Computed values

Compound & Space group & Functional & Remark & Energy relative to the Fmmm ordering [meV atom⁻¹] \\
\hline
orthorhombic In$_2$Au$_4$SbBi & No. 22 & GGA-PBEsol & - & 2.811 \\
orthorhombic Ti$_3$NbMn$_4$ & No. 47 & mBEEF & doubtful: it includes the strain energy of another functional's geometry & 3.861 \\
orthorhombic K$_2$TeI$_2$Br$_2$ & No. 38 & r²SCAN & - & 16.22 \\